First-principles data

formula; space group; theory; result
Sr4CaO5; I4/m; rigid-ion Morse (force field); lowest optical phonon at the zone centre (negative if imaginary) 126.1 cm⁻¹
MgZn2S3; C222; PBEsol; energy of formation -1.0 eV/atom